First-principles data

orthorhombic SnGeO₄ (Cmmm), (1 0 0) surface, 12.9 Å thick film
functional: LDA
remark: doubtful: it includes the strain energy of another functional's geometry
surface energy γ: 1.48 J/m2

zinc-blende CdTe (F-43m), (110) surface, 11.7 Å film
functional: r2SCAN+D4
surface energy γ: 0.35 J/m2

rhombohedral Ga (R3̄m), (0001) surface, 12.3 Å thick film
functional: r2SCAN
surface energy γ: 0.91 J/m2
experiment: Ga (Cmce): mean surface energy 0.767 J/m² (283 to 293 K)

R-Nb2O5 (C2/m), (100) surface, 12.9 Å film
functional: SevenNet-0 (machine-learned potential)
surface energy γ: 0.63 J/m2

orthorhombic Co₂MoB₄ (Immm), (0 0 1) surface, 18.6 Å thick film
functional: PW91
remark: doubtful: it includes the strain energy of another functional's geometry
surface energy γ: 2.31 J/m2

hexagonal close-packed Ti, (0001) surface, 13.9 Å thick film
functional: PET-OMat-S (machine-learned potential)
surface energy γ: 1.72 J/m2
experiment: Ti (P63/mmc): mean surface energy 1.7 J/m²

chalcopyrite CdGeAs₂ (I4̄2d), (1 1 0) surface, 4.2 Å thick film
functional: PBE
remark: doubtful: it includes the strain energy of another functional's geometry
surface energy γ: 0.41 J/m2

NiAl6 (R-3m), (11-20) surface, 5.6 Å film
functional: PET-OMat-S (machine-learned potential)
surface energy γ: 1.05 J/m2

TiCu2Al (P4mm), (110) surface, 10.3 Å film
functional: PET-OMAD-S (machine-learned potential)
surface energy γ: 1.69 J/m2

tetragonal Co₂FeMn (P4mm), (1 1 0) surface, 5.1 Å thick film
functional: PBEsol
surface energy γ: 3.15 J/m2

tetragonal Mo₃B₂ (P4/mbm), (1 0 0) surface, 6.0 Å thick film
functional: LDA
remark: doubtful: it includes the strain energy of another functional's geometry
surface energy γ: 3.74 J/m2

rhombohedral Sn₅C₄Ge (R3m), (112̄0) surface, 7.5 Å thick film
functional: r2SCAN
surface energy γ: 1.17 J/m2